Calculated properties

compound  symmetry  method  calculated Eg (direct) [eV]
PtSnI8  C2, #5  HSE06  1.10
Na2PtO3  C2/m, #12  HSE06  3.44